First-principles data

| compound | space group | functional | r2SCANh band gap [eV] | difference between the direct and fundamental band gaps (r2SCANh) [eV] | expt. |
|---|---|---|---|---|---|
| copper iron tin sulfide (Cu2FeSnS4) | I-42m, no. 121 | r2SCANh | 1.36 | 0.06 | band gap 1.5 eV |